Simulation summary

We ran r2SCAN meta-GGA on wurtzite ZnTe in P63mc and found that its shear modulus is 25 GPa and its Young's modulus is 64 GPa. In experiments on ZnTe (F-43m), the shear modulus is 23.5 GPa and the Young's modulus is 61.1 GPa.
When half-Heusler TiPtGe is calculated with r²SCAN+rVV10, the energy of formation is -1.0 eV/atom.
We ran r2SCAN meta-GGA on Nb2VC2 in R-3m and found that its bulk modulus is 247 GPa.
When rhombohedral RbNiAsO4 in R-3 is calculated with HSE06 hybrid DFT, the largest atomic moment is 1.73 μB, the magnetisation is 0.00 T and the lead of parallel spins over the best other order is -4 meV per magnetic atom.
When orthorhombic ZrSnTe4 in Cmc21 (temperature: 300, doping: 20) is calculated with r2SCAN meta-GGA, the complexity factor with 10²⁰ electrons per cm³ at 300 K is 2.4, the ratio of the best axis's peak power factor with electrons at 300 K to the worst axis's at that doping is 3.8, the complexity factor with 10²⁰ holes per cm³ at 300 K is 0.8 and the ratio of the best axis's peak power factor with holes at 300 K to the worst axis's at that doping is 2.9.
We ran r2SCAN meta-GGA on MoMn2P12 in C2/c and found that its net moment is 0.0 μB/atom.
When the (10-11) surface of HfZr in P-6m2 is calculated with r2SCAN meta-GGA, the surface energy is 1.9 J/m2.
We ran HSE06 hybrid DFT on BaBe2Si2O7 in Pmn21 and found that its theoretical least direct gap is 7.98 eV.
When the (1 0 0) face of monoclinic RbCuTe3 in P21/c is calculated with r²SCAN+rVV10 (remark: may be polar), the surface energy is 0.2 J/m2.
We ran r²SCAN+U on cubic Rb2NaCeF6 in Fm-3m and found that its theoretical band gap is 2.3 eV.
When monoclinic La2N2S in C2/c is calculated with the study of doping limits (r²SCAN+rVV10, against HSE06's band edges), the n-type doping limit below the conduction-band bottom is 0.09 eV and the p-type doping limit above the valence-band top is 0.05 eV.
We ran r²SCAN+rVV10 on hexagonal Ag7Sn in P-6m2 and found that its density is 10.29 g/cm³, its energy above competing phases is 1 meV/atom, its cohesive energy is 3.21 eV/atom and its states at Fermi level is 0.25 per eV per atom.
When orthorhombic Ti3SnO8 in Immm is calculated with HSE06 hybrid DFT, the energy of formation is -2.8 eV/atom.
When Cu2Mn3O8 in C2/m is calculated with r2SCAN meta-GGA, the shear modulus is 76 GPa and the Young's modulus is 196 GPa.
We ran r²SCAN+rVV10 on NaInGeSe4 in I-4 and found that its density is 4.54 g/cm³, its energy above competing phases is 14 meV/atom and its cohesive energy is 3.36 eV/atom.
When tetragonal Ca2Ir in I4/mcm is calculated with r2SCAN meta-GGA, the bulk modulus is 56 GPa.
We ran a learned potential, on slabs that it relaxed and DFT didn't on Heusler Ni2ZrIn and found that its mean surface energy of the equilibrium shape, from slabs that a learned potential relaxed and DFT didn't is 1.95 J/m², its share of the equilibrium shape on its main form of face, from slabs that a learned potential relaxed and DFT didn't is 80.7 %, its flatness of the equilibrium shape, from slabs that a learned potential relaxed and DFT didn't is 1, its elongation of the equilibrium shape, from slabs that a learned potential relaxed and DFT didn't is 1 and its sphericity of the equilibrium shape, from slabs that a learned potential relaxed and DFT didn't is 0.94.
We ran r2SCAN meta-GGA on C14 TiFe2 and found that its shear modulus is 87 GPa and its Young's modulus is 218 GPa.
When K6CdO4 in P63mc is calculated with r²SCAN+rVV10, the net moment is 0.0 μB/atom.
We ran HSE06 hybrid DFT on monoclinic LaSb3S6 in P21/m and found that its theoretical band gap is 1.7 eV.
We ran HSE06 hybrid DFT on rhombohedral CaNiF6 in R-3 and found that its theoretical least direct gap is 4.42 eV.
When a substitutional aluminum impurity at the silicon site in α-Si3N4 is calculated with the study of a defect in DD-RSH-CAM (with r²SCAN's lattice and size correction), the defect's acceptor level by DD-RSH-CAM, above the valence-band top is 1.46 eV and the defect's deepest level by DD-RSH-CAM, from the nearer band edge is 1.46 eV.
When the (2 2 -1) face of monoclinic SnNbO4 in C2/c is calculated with r2SCAN meta-GGA (remark: perhaps lowered by a distortion), the surface energy is 0.7 J/m2.
When cubic NbIr31 in Pm-3m (ISPIN = 1) is calculated with r2SCAN meta-GGA, the density is 21.97 g/cm³, the cohesive energy is 7.16 eV/atom and the states at Fermi level is 0.906 per eV per atom.
When triclinic AgZn3GaSe5 in P1 is calculated with HSE06 hybrid DFT, the theoretical band gap is 2.0 eV.
When rhombohedral Sr6YSc(BO3)6 in R-3 is calculated with G0W0 from r²SCAN, the theoretical band gap by G0W0 is 8.06 eV.
When Zn8Be7AuS16 in P1 is calculated with r2SCAN meta-GGA, the density is 3.86 g/cm³, the energy above competing phases is 81 meV/atom and the cohesive energy is 3.72 eV/atom.
When monoclinic LaZnB5O10 in P21/c is calculated with a search for hops corrected in HSE06 (with a learned potential, which alone relaxed some or all structures), the migration barrier for interstitial H along the easiest path, by HSE06 is 0.788 eV.
We ran r2SCAN meta-GGA on orthorhombic Ti3GeO8 in C222 and found that its energy of formation is -2.9 eV/atom.
We ran r2SCAN meta-GGA on tetragonal TaPd6In in P4/mmm and found that its energy of formation is -0.5 eV/atom.
We ran r2SCAN meta-GGA on trigonal Mg2Ga2Se5 in P-3m1 and found that its volume is 24 Å³/atom.
When Cu3Ni4HfV16O48 in C2 is calculated with HSE06 hybrid DFT (remark: the magnetic order is undecided), the largest atomic moment is 1.73 μB, the magnetisation is 0.11 T and the lead of parallel spins over the best other order is 0.0 meV per magnetic atom.